(11-2) KHC2O4 surface (P21/c), terminated by O over K, from the bulk band edges by hybrid DFT (HSE06) → electron affinity 2.56 eV
Be2Ge2As3P (C2), O_As defect, multiplicity 4, Wyckoff letter c, fractional position 0.25, 0.24, 0.22 by r2SCAN with HSE06 band edges → unpaired-spin count for q = 0 1, unpaired-spin count for q = -1 0.00, unpaired-spin count for q = -2 1
majindeite (Mo3Mg2O8), H_i defect, growth conditions giving the lowest defect formation energy by r2SCAN with HSE06 band edges (remark: further charges may be stable) → E_form (E_F at midgap) 0.06 eV
barium hafnium titanium oxide (Ba2HfTiO6) (P4mm), Nb_Ti defect by r2SCAN with HSE06 band edges (remark: further charges may be stable) → ZPL (h⁺ capture at q = 0) 3.54 eV, d_FC (hole capture, initial charge state 0) 0.82 eV, avg. phonon energy (h⁺ capture at q = 0) 77 meV, lower bound on the electron–phonon coupling strength (Huang–Rhys S) for hole capture at defect charge 0 10.6, classical barrier for nonradiative hole capture in charge state 0 2.26 eV, peak emission energy E_em for hole capture at charge 0 (if radiative) 2.72 eV
(100) PdFeTeO6 surface (P42nm), terminated by O over 2 O, from the bulk band edges by hybrid DFT (HSE06) → ionization potential (IP) 7.76 eV
chalcopyrite Ga0.5Al0.5As (I-42d), v_Ga defect by hybrid DFT (HSE06) → E(-2/-3) - E_VBM 1.25 eV, E_CBM - E(-2/-3) 0.83 eV
ε-SnAg3, isolated Y solute atom by DFT (r2SCAN) (remark: it replaces Ag) → heat of solution ΔH_sol at the solubility limit 0.99 eV, solute relaxation volume 13.9 Å³ per solute atom
Mn0.5Y0.5CoGe (Pnma), disordered solid solution by DFT (r2SCAN) → formation energy per atom -0.36 eV/atom
Na2PdF6 (P321) by DFT (r2SCAN) → energy above the convex hull 0.0 meV/atom, cohesive energy per atom 3.54 eV/atom, mass density 3.52 g cm⁻³
(110) BaMn3P3O12 surface (Imma), terminated by half a layer of Mn over O, from the bulk band edges by DFT (r2SCAN) → ionization potential (IP) 5.11 eV
BaSrO2 (R-3m), Ba vacancy by r2SCAN with HSE06 band edges → unpaired-spin count for q = 0 0.00, unpaired-spin count for q = -1 1, unpaired-spin count for q = -2 0.00
β-Ga2O3 (C2/m), S_O–H_i pair by hybrid DFT (HSE06) (remark: at or just beyond a band edge in HSE06) → E(+1/-1) - E_VBM 4.54 eV, E_CBM - E(+1/-1) -0.36 eV
calcium germanide (Ca5Ge3) (I4/mcm), (101) surface plane, terminated by Ca over Ca and Ge by DFT (r2SCAN) → work function φ 2.62 eV
CaB4O7 (Pmn21), B vacancy, site 4b at 0.25 0.82 0.02, in the growth that favours it most by r2SCAN with HSE06 band edges (remark: further charges may be stable) → E_form (E_F at midgap) -0.17 eV
HfAs2O7 (P21/c), Cl_O defect, Wyck. 4e, frac. coords 0.4 0.22 0.91, defect's lowest-energy growth limit by r2SCAN with HSE06 band edges → E_form (E_F at midgap) 1.75 eV
Ti2CrRh intermetallic (P4/mmm), (001) surface plane, terminated by Ti over Cr by DFT (r2SCAN) → work function φ 3.65 eV